monoclinic HfO2 (P21/c), S on O's site next to a vacancy of O, charge -1, spin 1/2, on the O site with 3 Hf at a mean 2.08 Å and the O site with 3 Hf at a mean 2.08 Å, about C1 symmetry, nucleus: Hf with 7 O at 2.05 to 2.24 Å, 3.49 Å from the atom with the most spin by DD-PBE0 on HSE06 geometries (remark: hardly checked against measurements for such a metal; this charge is never the stable one; the orbital term is left out, and may be large; the isotropic part lacks core polarization) => isotropic ¹⁷⁷Hf hyperfine coupling a 12.3 MHz, axial ¹⁷⁷Hf hyperfine coupling b (A∥ = a + 2b) -0.35 MHz